formula, symmetry, case, theory, workfunction [eV]
PtAs2, C2/m, "(001) surface, 22.1 Å film", optB88-vdW, 4.7